MnHfF6 [Fm-3m], tetrahedral spin order; DFT-PBEsol; mean distance to the nearest neighbour 2.003 Å
TiMo2S2Se4 [P3m1], at p = 0.5 GPa; r²SCAN+rVV10; bulk modulus 49 GPa
NaSrHgBi [F-43m], -4.5% biaxial strain in the (001) plane, other dimensions held; DFT-HSE06; theoretical band gap 0.5 eV
UPd2Sn3 [P6/mmm]; PBEsol+D3(BJ) (remark: not the ground state; doubtful: it includes the strain energy of another functional's geometry); formation energy -0.1 eV/atom
Co2Ni2Cu3 [Imm2], -0.5% uniaxial strain along [001]; DFT-r2SCAN; longest distance from Cu to its first shell of neighbours 2.531 Å; mean transverse strain 0.158 %
MnGe [P213], +2% biaxial strain in the (111) plane; DFT-PBEsol; magnetic moment 1.0 μB/atom [experiment: unstrained MnGe (B20, P213): saturation moment per atom 0.95 μB (in a saturating field, 5 K, approximate; field-induced technical saturation above about 13 T, helimagnet, magnetization curves)]
tin dioxide [Ama2]; optB88-vdW; theoretical band gap 2.3 eV [experiment: SnO2 (phase not stated): band gap 3.6 eV (macroscopic bulk)]
SnCd2S2Se [I4mm]; MACE-MPA-0 (machine-learned potential); shear modulus (Hill average) 21.62 GPa; Young's modulus (Hill average) 57.13 GPa; elastic constant C11 88.00 GPa; elastic constant C12 47.23 GPa; elastic constant C13 35.54 GPa; elastic constant C33 71.80 GPa